Zn3In2N4 (space group P42/nmc)
functional: r2SCAN
average volume per atom: 13.4 Å³/atom

Sc3AsO6 (space group P3)
functional: r2SCAN+rVV10
average volume per atom: 13.0 Å³/atom